DFT results

Mg2Zn3 in R-3m by r2SCAN => min. optical phonon freq. at Γ (imag. as negative) 58.57 cm^-1
AlB2-type ZrB2, shear strain of +2.25% between the [11-20] and [1-100] directions by MACE-MPA-0 (machine-learned potential) => min. optical phonon freq. at Γ (imag. as negative) 401.2 cm^-1
BiKSe2 in R3m, P = 1.5 GPa by r2SCAN => min. optical phonon freq. at Γ (imag. as negative) 64.32 cm^-1, mean high-frequency relative permittivity 8.156, n_avg (long-wavelength limit, mean over directions) 2.856
SnSi4C2Ge3 in Imm2 by PBEsol => min. optical phonon freq. at Γ (imag. as negative) 41.74 cm^-1
AlW2 in I4/mcm by PBEsol => min. optical phonon freq. at Γ (imag. as negative) 93.20 cm^-1
SnIn2MgO6 in R3, ε = +1% along [1-100], all other strain components zero by PBEsol => min. optical phonon freq. at Γ (imag. as negative) 132.0 cm^-1, mean high-frequency relative permittivity 4.551, n_avg (long-wavelength limit, mean over directions) 2.133
Ta2VC3 in P-3m1 by PBEsol => min. optical phonon freq. at Γ (imag. as negative) 104.8 cm^-1
NiAl in Pmmn by r2SCAN => min. optical phonon freq. at Γ (imag. as negative) 139.4 cm^-1, electron-phonon coupling constant λ 0.226, electron MFP at room temperature 13.14 nm
Li2Sr in P6/mmm by SevenNet-0 (machine-learned potential) => min. optical phonon freq. at Γ (imag. as negative) 138.0 cm^-1
SbNS2F6 in C2/m, at 1 GPa by HSE06+D3(BJ) => min. optical phonon freq. at Γ (imag. as negative) 56.07 cm^-1
FeV3 in Pm-3n by HSE06 => min. optical phonon freq. at Γ (imag. as negative) 181.3 cm^-1
Ga3RuMg2 in R-3m, -1% (0001) biaxial strain by SevenNet-l3i5 (machine-learned potential) => min. optical phonon freq. at Γ (imag. as negative) 40.45 cm^-1
Ga2S5 in I4/m by PET-MAD-S 1.6+D3(BJ) (machine-learned potential) => min. optical phonon freq. at Γ (imag. as negative) 69.85 cm^-1
AlCu5 in F-43m by MACE-MPA-0 (machine-learned potential) => min. optical phonon freq. at Γ (imag. as negative) -55.91 cm^-1
Cd3Hg2SSe4 in Imm2 by PBEsol => min. optical phonon freq. at Γ (imag. as negative) 20.74 cm^-1
BaMgAu2Al2 in P-3m1 by PBEsol => min. optical phonon freq. at Γ (imag. as negative) 58.71 cm^-1